r²SCAN gives a (11-20)-oriented GaAlPAs surface in P3m1 (thickness t = 5.9 Å) a valence band maximum below the vacuum level of 5.74 eV.
PBEsol+D3(BJ) gives the (100) surface of alpha-PbO2-type SnO2 in Pbcn (9.6 Å film) a valence band maximum below the vacuum level of 7.96 eV. In the lab, SnO2 (P42/mnm) shows an ionisation energy of 8.6 eV.
PBE+D3(BJ) predicts that a freestanding sheet of hexagonal gallium telluride (3 layers thick) has a valence band maximum below the vacuum level of 4.70 eV. As measured, GaTe (C2/m) has an ionisation energy of 4.95 eV.
PBEsol gives the (10-10) surface of ZnTe in P63mc (11.1 Å film) a valence band maximum below the vacuum level of 5.12 eV. Experiment gives ZnTe (phase not stated) an ionisation energy of 5.76 eV (photothreshold).